DFT results

Mo3W3Cs2Se6 (P-6, hexagonal), temperature: 300 by Boltzmann equation in PET-MAD, on a structure that the potential relaxed and DFT didn't -> off-diagonal fraction κOD/κL at room temperature (phonon Boltzmann transport, MLFF) 3.45 %, 4-phonon scattering normalised by total scattering for heat-transporting modes at room temperature (phonon Boltzmann equation, MLFF) 13.7 %, phonon mean free path at 50% cumulative lattice thermal conductivity at room temperature (BTE, machine-learning potential) 15.0 nm, 300 K lattice thermal conductivity (LTC) along a from the Peierls–Boltzmann equation using a machine-learned potential 0.45 W/m·K, MLIP-based phonon thermal conductivity in the b direction at room temperature from Boltzmann transport theory 0.45 W/m·K, κph ∥ c (300 K, BTE, ML potential) 4.71 W/m·K
Zr6BeI12 (R-3, rhombohedral), temperature: 300 by Boltzmann equation in PET-MAD, on a structure that the potential relaxed and DFT didn't -> off-diagonal fraction κOD/κL at room temperature (phonon Boltzmann transport, MLFF) 9.00 %, 4-phonon scattering normalised by total scattering for heat-transporting modes at room temperature (phonon Boltzmann equation, MLFF) 10.0 %, phonon mean free path at 50% cumulative lattice thermal conductivity at room temperature (BTE, machine-learning potential) 30.5 nm, 300 K lattice thermal conductivity (LTC) along a from the Peierls–Boltzmann equation using a machine-learned potential 0.79 W/m·K, MLIP-based phonon thermal conductivity in the b direction at room temperature from Boltzmann transport theory 0.79 W/m·K, κph ∥ c (300 K, BTE, ML potential) 0.63 W/m·K
In3CoO6 (R-3, rhombohedral), temperature: 300 by Boltzmann equation in PET-MAD, on a structure that the potential relaxed and DFT didn't -> off-diagonal fraction κOD/κL at room temperature (phonon Boltzmann transport, MLFF) 2.47 %, 4-phonon scattering normalised by total scattering for heat-transporting modes at room temperature (phonon Boltzmann equation, MLFF) 2.6 %, phonon mean free path at 50% cumulative lattice thermal conductivity at room temperature (BTE, machine-learning potential) 123.6 nm, 300 K lattice thermal conductivity (LTC) along a from the Peierls–Boltzmann equation using a machine-learned potential 15.99 W/m·K, MLIP-based phonon thermal conductivity in the b direction at room temperature from Boltzmann transport theory 15.99 W/m·K, κph ∥ c (300 K, BTE, ML potential) 12.29 W/m·K
GaBaCs3Te4 (P-43n, cubic), temperature: 300 by Boltzmann equation in PET-MAD, on a structure that the potential relaxed and DFT didn't -> off-diagonal fraction κOD/κL at room temperature (phonon Boltzmann transport, MLFF) 38.08 %, 4-phonon scattering normalised by total scattering for heat-transporting modes at room temperature (phonon Boltzmann equation, MLFF) 6.4 %, phonon mean free path at 50% cumulative lattice thermal conductivity at room temperature (BTE, machine-learning potential) 22.5 nm, 300 K lattice thermal conductivity (LTC) along a from the Peierls–Boltzmann equation using a machine-learned potential 0.47 W/m·K, MLIP-based phonon thermal conductivity in the b direction at room temperature from Boltzmann transport theory 0.47 W/m·K, κph ∥ c (300 K, BTE, ML potential) 0.47 W/m·K
Mg2NbO2F3 (Pmn21), temperature: 300 by Boltzmann equation in PET-MAD, on a structure that the potential relaxed and DFT didn't -> off-diagonal fraction κOD/κL at room temperature (phonon Boltzmann transport, MLFF) 2.93 %, 4-phonon scattering normalised by total scattering for heat-transporting modes at room temperature (phonon Boltzmann equation, MLFF) 5.1 %, phonon mean free path at 50% cumulative lattice thermal conductivity at room temperature (BTE, machine-learning potential) 24.5 nm, 300 K lattice thermal conductivity (LTC) along a from the Peierls–Boltzmann equation using a machine-learned potential 23.01 W/m·K, MLIP-based phonon thermal conductivity in the b direction at room temperature from Boltzmann transport theory 3.87 W/m·K, κph ∥ c (300 K, BTE, ML potential) 13.51 W/m·K
CrAl3Mg2O8 (R-3m, rhombohedral), temperature: 300 by Boltzmann equation in PET-OMat, on a structure that the potential relaxed and DFT didn't -> off-diagonal fraction κOD/κL at room temperature (phonon Boltzmann transport, MLFF) 2.90 %, 4-phonon scattering normalised by total scattering for heat-transporting modes at room temperature (phonon Boltzmann equation, MLFF) 2.7 %, phonon mean free path at 50% cumulative lattice thermal conductivity at room temperature (BTE, machine-learning potential) 94.3 nm, 300 K lattice thermal conductivity (LTC) along a from the Peierls–Boltzmann equation using a machine-learned potential 28.53 W/m·K, MLIP-based phonon thermal conductivity in the b direction at room temperature from Boltzmann transport theory 28.53 W/m·K, κph ∥ c (300 K, BTE, ML potential) 40.03 W/m·K
BiInNi2TiHf (I-4, tetragonal), temperature: 300 by Boltzmann equation in PET-MAD, on a structure that the potential relaxed and DFT didn't -> off-diagonal fraction κOD/κL at room temperature (phonon Boltzmann transport, MLFF) 2.00 %, 4-phonon scattering normalised by total scattering for heat-transporting modes at room temperature (phonon Boltzmann equation, MLFF) 6.0 %, phonon mean free path at 50% cumulative lattice thermal conductivity at room temperature (BTE, machine-learning potential) 44.1 nm, 300 K lattice thermal conductivity (LTC) along a from the Peierls–Boltzmann equation using a machine-learned potential 8.63 W/m·K, MLIP-based phonon thermal conductivity in the b direction at room temperature from Boltzmann transport theory 8.63 W/m·K, κph ∥ c (300 K, BTE, ML potential) 6.50 W/m·K
MgThAsN (P4/nmm, tetragonal), temperature: 300 by Boltzmann equation in PET-MAD, on a structure that the potential relaxed and DFT didn't -> off-diagonal fraction κOD/κL at room temperature (phonon Boltzmann transport, MLFF) 1.97 %, 4-phonon scattering normalised by total scattering for heat-transporting modes at room temperature (phonon Boltzmann equation, MLFF) 5.6 %, phonon mean free path at 50% cumulative lattice thermal conductivity at room temperature (BTE, machine-learning potential) 21.7 nm, 300 K lattice thermal conductivity (LTC) along a from the Peierls–Boltzmann equation using a machine-learned potential 13.36 W/m·K, MLIP-based phonon thermal conductivity in the b direction at room temperature from Boltzmann transport theory 13.36 W/m·K, κph ∥ c (300 K, BTE, ML potential) 1.85 W/m·K